Computed values

## hafnium zirconate (HfZrO4) (Pmn2_1, No. 31), +1.5% uniaxial strain along [100]
r2SCAN results
lowest optical phonon at the zone centre (negative if imaginary): 84.71 cm⁻¹
mean electronic relative permittivity: 5.530
long-wavelength refractive index (mean over directions): 2.352